DFT results

KNaSn2O3 [No. 1] by PBEsol → crystallographic density D_x 4.14 g/cm³
Li4RuH5 [No. 87] by r²SCAN → crystallographic density D_x 2.80 g/cm³, decomposition energy ΔE_d (compound minus competing phases) 20 meV per atom, E_coh 2.87 eV/atom, total DOS at the Fermi energy 0.10 per eV per atom
Nb2N [P63/mmc] by r²SCAN → crystallographic density D_x 8.14 g/cm³, E_coh 6.62 eV/atom, total DOS at the Fermi energy 0.527 per eV per atom [expt.: Nb2N (hexagonal, P63/mmc): density 8.3 g/cm³]
Sr4InGe3 [No. 44] by r²SCAN → crystallographic density D_x 4.62 g/cm³, decomposition energy ΔE_d (compound minus competing phases) 29 meV per atom, E_coh 3.31 eV/atom, total DOS at the Fermi energy 0.24 per eV per atom
Ca2Pt2Ga [No. 71] by r²SCAN → crystallographic density D_x 8.49 g/cm³, decomposition energy ΔE_d (compound minus competing phases) 24 meV per atom, E_coh 4.70 eV/atom, total DOS at the Fermi energy 0.40 per eV per atom
Fe2P-type Pt2Ge [No. 189] by r²SCAN → crystallographic density D_x 16.55 g/cm³, decomposition energy ΔE_d (compound minus competing phases) 67 meV per atom, E_coh 5.42 eV/atom, total DOS at the Fermi energy 0.18 per eV per atom
CoVO3 [No. 2] by r²SCAN+U → crystallographic density D_x 5.21 g/cm³, decomposition energy ΔE_d (compound minus competing phases) 15 meV per atom
HgGaBSe4 [No. 82] by r²SCAN → crystallographic density D_x 5.93 g/cm³, decomposition energy ΔE_d (compound minus competing phases) 34 meV per atom, E_coh 3.18 eV/atom
CsNaPdC2 [Pmm2] by r²SCAN → crystallographic density D_x 3.61 g/cm³, E_coh 4.17 eV/atom
InAlSe3 [No. 160] by r²SCAN+rVV10 → crystallographic density D_x 4.95 g/cm³, decomposition energy ΔE_d (compound minus competing phases) 30 meV per atom, E_coh 3.72 eV/atom
K3MgIrH6 [No. 166] by r²SCAN → crystallographic density D_x 2.42 g/cm³, E_coh 2.60 eV/atom, total DOS at the Fermi energy 0.164 per eV per atom
LiNO2 [No. 44] by r²SCAN → crystallographic density D_x 2.18 g/cm³, E_coh 3.95 eV/atom
MgTeO4 [No. 65] by r²SCAN → crystallographic density D_x 5.38 g/cm³, decomposition energy ΔE_d (compound minus competing phases) 21 meV per atom, E_coh 4.31 eV/atom
K2Ta2WO9 [Cm] by r²SCAN → crystallographic density D_x 6.93 g/cm³, decomposition energy ΔE_d (compound minus competing phases) 38 meV per atom, E_coh 6.39 eV/atom
MgOsZnH6 [No. 216] by r²SCAN+D3 → crystallographic density D_x 6.83 g/cm³, decomposition energy ΔE_d (compound minus competing phases) 23 meV per atom
NaAgSb [No. 129] by r²SCAN → crystallographic density D_x 5.65 g/cm³, decomposition energy ΔE_d (compound minus competing phases) 36 meV per atom, E_coh 2.43 eV/atom, total DOS at the Fermi energy 0.40 per eV per atom
Li5Sr2Cu3N4 [No. 47] by r²SCAN → crystallographic density D_x 3.95 g/cm³, decomposition energy ΔE_d (compound minus competing phases) 38 meV per atom, E_coh 3.46 eV/atom, total DOS at the Fermi energy 0.02 per eV per atom
ZrNiGa [No. 189] by r²SCAN → crystallographic density D_x 7.82 g/cm³, decomposition energy ΔE_d (compound minus competing phases) -45 meV per atom, E_coh 5.09 eV/atom, total DOS at the Fermi energy 0.29 per eV per atom
BaAlGe [P63/mmc] by rev-vdW-DF2 → crystallographic density D_x 4.69 g/cm³, total DOS at the Fermi energy 0.52 per eV per atom
Rb2GeS3 [No. 12] by r²SCAN → crystallographic density D_x 3.03 g/cm³, decomposition energy ΔE_d (compound minus competing phases) -29 meV per atom, E_coh 3.49 eV/atom
Ti2O3 [No. 115] by r²SCAN+rVV10 → crystallographic density D_x 5.24 g/cm³, decomposition energy ΔE_d (compound minus competing phases) 35 meV per atom, E_coh 6.88 eV/atom, total DOS at the Fermi energy 0.14 per eV per atom [expt.: Ti2O3 (R-3c): cohesive energy 6.641 eV per atom (heats of formation); Ti2O3 (corundum, R-3c): density 4486 kg/m³, or 4.486 g/cm³ (calculated density)]
Mg2HgIn2 [I4/mmm] by r²SCAN+rVV10 → crystallographic density D_x 7.14 g/cm³, E_coh 2.07 eV/atom, total DOS at the Fermi energy 0.353 per eV per atom
Cs2PuCl6 [P-3m1] by r²SCAN+rVV10 → crystallographic density D_x 4.24 g/cm³, decomposition energy ΔE_d (compound minus competing phases) -114 meV per atom, E_coh 3.81 eV/atom
hexagonal Na3P [P63/mmc] by r²SCAN → crystallographic density D_x 1.79 g/cm³, decomposition energy ΔE_d (compound minus competing phases) -173 meV per atom [expt.: density 1.74 g/cm³ (Na3As type, 298 K)]
Th3Cd2C [No. 47] by r²SCAN → crystallographic density D_x 10.24 g/cm³, decomposition energy ΔE_d (compound minus competing phases) 34 meV per atom, E_coh 4.86 eV/atom, total DOS at the Fermi energy 0.78 per eV per atom
CsTlF3 [No. 225] by r²SCAN+rVV10 → crystallographic density D_x 6.12 g/cm³, E_coh 3.63 eV/atom
Mg2PdH2 [No. 139] by PBEsol → crystallographic density D_x 4.46 g/cm³, total DOS at the Fermi energy 0.21 per eV per atom
La6WO12 [No. 148] by r²SCAN → crystallographic density D_x 6.59 g/cm³, decomposition energy ΔE_d (compound minus competing phases) -14 meV per atom, E_coh 6.96 eV/atom
Rb2UTiO6 [No. 160] by r²SCAN → crystallographic density D_x 6.58 g/cm³, decomposition energy ΔE_d (compound minus competing phases) 78 meV per atom, E_coh 5.79 eV/atom
Er3GaS6 [Cmc21] by r²SCAN → crystallographic density D_x 5.71 g/cm³, decomposition energy ΔE_d (compound minus competing phases) 1 meV per atom [expt.: density 5.83 g/cm³ (orthorhombic, X-ray density)]
α-ZrNI by rev-vdW-DF2 → crystallographic density D_x 5.29 g/cm³, decomposition energy ΔE_d (compound minus competing phases) -116 meV per atom [expt.: density 5.31 g/cm³ (FeOCl type, X-ray density, X-ray powder diffraction)]
Lu5Ge3 [P63/mcm] by r²SCAN → crystallographic density D_x 9.96 g/cm³, decomposition energy ΔE_d (compound minus competing phases) -65 meV per atom, E_coh 5.03 eV/atom, total DOS at the Fermi energy 0.43 per eV per atom